Crystal; Symmetry; Case; Method; Remark; Result
titanium niobium carbide (TiNbC2); R-3m, no. 166; -; GGA-PBE; -; "electronic DOS in a window of about ±0.2 eV centered on the Fermi energy 0.311 states/eV per atom; ⟨v_F⟩ 6.234 10⁵ m/s"
CrN; P-6m2; (11-20) surface, 5.4 Å film; GGA-PBE; -; electronic DOS in a window of about ±0.2 eV centered on the Fermi energy 0.842 states/eV per atom
rutile vanadium dioxide; P42/mnm, no. 136; (100) surface, slab thickness = 6.8 Å; GGA-PBEsol; -; "electronic DOS in a window of about ±0.2 eV centered on the Fermi energy 0.429 states/eV per atom; spin polarization near E_F 77.01 %; largest local magnetic moment (spin contribution) 1.057 Bohr magnetons"
RuNbO4; Cmmm; -; GGA-PBE; -; electronic DOS in a window of about ±0.2 eV centered on the Fermi energy 0.680 states/eV per atom
antimony telluride; Immm, no. 71; (100) surface, slab thickness = 6.5 Å; r²SCAN; doubtful; electronic DOS in a window of about ±0.2 eV centered on the Fermi energy 0.385 states/eV per atom
ordered CoGa0.5Al0.5; P4/mmm, no. 123; -; LDA; -; "electronic DOS in a window of about ±0.2 eV centered on the Fermi energy 0.535 states/eV per atom; ⟨v_F⟩ 2.633 10⁵ m/s"
hexagonal close-packed aluminum; -; (0001) surface, slab thickness = 4.7 Å; WC; doubtful; electronic DOS in a window of about ±0.2 eV centered on the Fermi energy 0.604 states/eV per atom
SnSi2CGe2; Imm2, no. 44; (100) surface, slab thickness = 7.5 Å; LDA; doubtful; electronic DOS in a window of about ±0.2 eV centered on the Fermi energy 0.220 states/eV per atom